First-principles data

We ran DFT (r2SCAN) on a Zn atom (bonded to 5 O; 3.58 Å from the defect) at an O vacancy holding one H (charge -1; as H on metal; the missing O was bonded to 2 In, 1 Ga and 1 Zn; nearest metals Zn at 1.6 Å, In at 2.0 Å, In at 2.7 Å, Ga at 3.3 Å and Zn at 3.4 Å) in amorphous InGaZnO4 of low density (5.53 g/cm³) (remark: not checked against measurements; a learned potential made the glass; metals trap two of the electrons, and in HSE06 such forms are almost never as stable as charge +1; includes a lasting rearrangement of the glass; without the cell's charged background, about 0.2 eV higher per unit of positive charge; with the core hole its sign may differ) and found that its initial-state ΔBE(Zn 1s) vs. the Zn mean in the defect-free film is -0.69 eV and its ΔE_B(Zn 1s, initial state) with respect to the same site in the defect-free cell is -0.15 eV.
We ran DD-PBE0 on H interstitial in amorphous In-Ga-Zn-O (In:Ga:Zn = 1:4:1) (independent structural model 4 with 174 atoms) (remark: a learned potential made the glass; the activation energy is too high, to judge by measurements) and found that its long-range migration enthalpy E_m from the ground-state site, q = +1 is 1.61 eV.
We ran harmonic transition-state theory on r²SCAN+rVV10//rev-vdW-DF2 on the Langmuir–Hinshelwood step Al(CH3)3F* + MoOF3* → Al(CH3)2F* + MoO(CH3)F3* on Mo(110) (remark: the same calculation in rev-vdW-DF2 missed its lab check on barriers; a pose with a barely broken bond is lower; only an estimate, as no saddle converged; further bonds break past the saddle) and found that its 300 °C reverse rate constant per site at unit coverages, log10(k/s⁻¹) is 7.2.
When the gas-phase dissociation Se(CF3)2 → Se(CF3) + CF3 is calculated with B2GP-PLYP-D3(BJ)//ωB97X-D3(BJ) (remark: not checked against measurements), the dissociation energy at 0 K is 2.58 eV.
When the transition structure for formation of TiCl3I and SiH2ClI via gas-phase ligand exchange of TiCl4 with SiH2I2 (singlet pathway) is calculated with ωB97X-D3(BJ), the interatomic distance R(Ti-Cl) of the cleaving bond is 2.49 angstrom, the Mayer bond order for the Ti-Cl bond being cleaved is 0.58, the interatomic distance R(Si-I) of the cleaving bond is 2.71 angstrom, the Mayer bond order for the Si-I bond being cleaved is 0.64, the distance between the Ti and I atoms of the bond being made is 2.68 angstrom and the MBO of the forming Ti–I bond is 0.85.
We ran r²SCAN+rVV10 on the etch step (*O)3Si(SH) + H2O(g) → (*O)2Si(OH)(SH) + *OH (H2O breaking the Si-O back bond) on OH-terminated SiO2(101) (α-cristobalite, single silanols, 4.9 OH nm⁻²) (1.63 nm² slab model) (remark: not checked against measurements) and found that its adsorption energy ΔE_ads of the unreacted species (more negative = more strongly bound) is -0.60 eV, its relative energy of the product (separated reactants = 0) is 0.82 eV and its reaction energy from separated reactants to product at the most favorable site found is -0.17 eV.
When Mg on Si's site next to O on N's site in β-Si3N4 (P63/m) (charge -1, Cs symmetry) is calculated with DFT (r2SCAN), the mean separation of the defect's oxygen atom from 2 neighbouring silicon atoms is 1.686 angstrom and the net integrated spin magnetization is 0 μ_B.
We ran ωB97M-V/SMD//B3LYP-D4 on the fourth transition state in the aqueous cleavage of the Si-O bond of SiF3-OSi(CH3)3 (a cluster model of a silylated oxide or low-k film) by OH⁻ (3 further explicit waters, etchant at 1 mol/L, associative path; at this point: Si-O breaks) and found that its Wiberg bond index (WBI) for the Si-O bond to the departing group is 0.11, its intrinsic atomic orbital partial charge on the central silicon atom is 1.97 e and its q_IAO(leaving O) is -0.87 e.
We ran rev-vdW-DF2 on H atom transfer from adsorbed AlHCl to the Al-terminated Al3Ti(110) surface, leaving AlCl* (remark: this method missed its lab check) and found that its activation barrier relative to the adsorbed reactant is 0.35 eV.
When the etch reaction GaF3(s) + HCl(g) → GaF2Cl(g) + HF(g) of bulk crystalline GaF3 (R-3c) is calculated with RPBE//r²SCAN+rVV10 (remark: only r2SCAN+rVV10 has a lab check's verdict), the net reaction energy per atom removed is 0.74 eV.
When the gas-phase oxidative-addition pathway from Mo(CO)5 + H2O to MoH(OH)(CO)5 is calculated with r²SCAN-D4//ωB97X-D3(BJ) (remark: the same calculation in ωB97M-V missed its lab check on transition metals' reaction enthalpies), the enthalpy of reaction at 298 K is 28.1 kJ mol⁻¹.
We ran r²SCAN on HSE06 geometries on a substitutional Fe impurity at the Ti site in anatase O2Ti (No. 141) (charge -2, spin 2, about D2d symmetry, nucleus: Fe with 6 O at 2.04 to 2.11 Å, part of the defect and with the most spin) (remark: transition-metal guests' couplings missed their lab check; the orbital term is left out, and may be large) and found that its A_iso(⁵⁷Fe) is -19.5 MHz and its iron-57 axial hyperfine constant (A∥ − A_iso)/2 is 2.85 MHz.
When the reaction Ir(acac)2* + O* → Ir(acac)* + CH3C(O)2CHC(CH3)O* on Ir(211) (acac: acetylacetonate) is calculated with harmonic transition-state theory on r²SCAN+rVV10//rev-vdW-DF2 (remark: the same calculation in rev-vdW-DF2 missed its lab check on barriers; the barrier may be far too high, as the path may not begin at the reactant's lowest pose), the log₁₀(k_1/s⁻¹), forward step, per site with θ = 1 for each adsorbed reactant, T = 200 °C is -12.0, the log₁₀(k_1/s⁻¹), forward step, per site with θ = 1 for each adsorbed reactant, T = 300 °C is -7.6, the log₁₀(k_1/s⁻¹), forward step, per site with θ = 1 for each adsorbed reactant, T = 400 °C is -4.6 and the 300 °C reverse rate constant per site at unit coverages, log10(k/s⁻¹) is 0.6.
We ran TASK on r²SCAN geometries on Sb-substituted R3m InGaZnO4 (In-site fraction 6.25%, dopant density 7.7×10²⁰ cm⁻³) (periodically doped crystal, Ga and Zn segregated by layer, neutral dopants, cell held at the pristine r2SCAN size and shape, no spin-orbit interaction) (remark: not checked against measurements; one dopant per cell can't show mixed charge states) and found that its number of free carriers per dopant atom in the host bands is 0.00.
We ran r²SCAN on r²SCAN+rVV10 geometries on one triplet O2 molecule in organosilicate glass (SiCOH) with CH3/Si = 1 (Si22C22O33H66 model) (at one supercell's bottleneck, with a closest O–H contact of 2.47 Å and its centre 1.5 Å from the nearest atom of the empty host) (remark: not checked against measurements; the glass is a bond-switching model; the search can miss sites where the gas takes an electron or reacts; the gas only turns or shifts at the saddle; the top is approximate, as no saddle converged) and found that its permeation barrier (highest point on the lowest-barrier path through the glass, relative to the free gas) is 0.25 eV and its diffusion activation energy E_D (maximum along the most favourable pathway through the glass, measured from the most stable site) is 0.32 eV.
We ran PBE0-D3(BJ)//ωB97X-D3(BJ) on the gas-phase dissociative electron attachment e⁻ + ScHEt2 → ScEt2⁻ + H (remark: not checked against measurements) and found that its thermodynamic threshold (T = 0 K) is 2.42 eV.
When acetone adsorbed on bare C54-TiSi2(001) (coverage 0.64 per nm², intact) is calculated with r²SCAN+rVV10 (remark: the thin slab distorts; the surface is metastable, as it has a lower form), the minimum O-Ti distance between adsorbate O and surface Ti is 2.22 angstrom, the minimum H-Ti distance between adsorbate H and surface Ti is 2.15 angstrom, the minimum C-Si distance between adsorbate C and surface Si is 2.00 angstrom, the minimum O-Si distance between adsorbate O and surface Si is 1.80 angstrom, the maximum change in C–O bond length upon adsorption is 0.259 angstrom and the maximum change in C–H bond length upon adsorption is 0.023 angstrom.
When H loss from CH3CH2CH3* to give CH3CH2CH2* and H* on the Si-terminated (10-11) facet of hexagonal-phase MoSi2 is calculated with harmonic transition-state theory on rev-vdW-DF2 (remark: this method missed its lab check on barriers), the log10 of the rate constant of the forward reaction in s⁻¹ at 200 °C is -2.4, the log10 of the rate constant of the forward reaction in s⁻¹ at 300 °C is 0.0, the log10 of the rate constant of the forward reaction in s⁻¹ at 400 °C is 1.7, the 300 °C reverse rate constant per site at unit coverages, log10(k/s⁻¹) is -1.5 and the log₁₀ of the surface reaction probability per collision from the gas phase at 300 °C is -12.3.
When Br atom transfer from adsorbed SiHBr to the Si-terminated NbSi2(10-12) surface, leaving SiH* is calculated with rev-vdW-DF2 (remark: an earlier saddle may be higher), the Si-Br separation at the saddle point for the dissociating bond is 3.12 angstrom, the modulus of the imaginary harmonic frequency of the transition structure on a rigid slab is 66 1/cm, the net Bader charge on the adsorbate in the activated complex is -0.57 e and the zero-point energy correction to the forward activation energy is -0.01 eV.
When the gas-phase reaction RuCpEt(CO)2 → RuCp(CO)2 + Et is calculated with a collision-limit estimate on r²SCAN-D4//PBE0-D3(BJ) (remark: not checked against measurements), the upper-limit estimate of log10(k_∞ / s⁻¹) at T = 200 °C is -2.2, the upper-limit estimate of log10(k_∞ / s⁻¹) at T = 300 °C is 1.7 and the upper-limit estimate of log10(k_∞ / s⁻¹) at T = 400 °C is 4.4.
When the ligand transfer F* + NbCl5 → Cl* + NbFCl4, which hands Cl to a top Ga atom (originally bonded to 3 F and 2 O) on fluorinated β-Ga2O3(010) with 11.6 F/nm² (A = 1.37 nm² per surface cell) is calculated with HSE06-D3(BJ)//r²SCAN+rVV10 (remark: r2SCAN+rVV10 missed its lab check on barriers; a higher saddle may lie on the way; a lower path may exist; the ligand ends on another atom; the surface is metastable, as it has a lower form), the effective activation energy E_a,eff (largest uphill climb from any state to a later one, desorption included) is 1.39 eV.
We ran r²SCAN-D4//PBE0-D3(BJ) on the gas-phase reaction WO2Cl2 + NH3 → WO2Cl(NH2) + HCl (remark: not checked against measurements; the barrier from the reactants' complex may be much higher) and found that its single-step enthalpy barrier at 298 K from separated reactants is 51.2 kJ mol⁻¹.
We ran ωB97M-V with measured sublimation enthalpies and rev-vdW-DF2's formation energy of the solid on the reaction WOF4(g) + 5 SiH3N(CH3)2(g) → WSi2(s) + 5 CH3NCH2(g) + 2 SiF2(g) + SiO(g) + 10 H2(g) (remark: this method missed its lab check) and found that its Δ_rH(298 K) is 5.95 eV.
We ran r²SCAN molecular dynamics on one impact of a neutral 25 eV Ar atom on (100)-oriented silicon with 10.2 × 10¹⁴ chlorine atoms/cm² added to its bare p(2×2) asymmetric-dimer surface (incident along the normal, on a line that passes 1.55 Å from Cl 0.7 Å below the top and 1.81 Å from Cl 1.9 Å below the top, slab at 0 K, depths below the host's highest atom, negative above it) (remark: one trajectory, not a mean) and found that its projectile depth position (t = 1.2 fs) is -2.65 angstrom, its projectile depth position (t = 7.1 fs) is -2.00 angstrom, its projectile depth position (t = 13 fs) is -1.35 angstrom, its projectile depth position (t = 19.1 fs) is -0.71 angstrom, its projectile depth position (t = 25.7 fs) is -0.07 angstrom and its projectile depth position (t = 32.9 fs) is 0.53 angstrom.